EAM (force field) predicts that Ta₂WPt (Ama2, orthorhombic) has a mean atomic volume of 17.5 A^3/atom.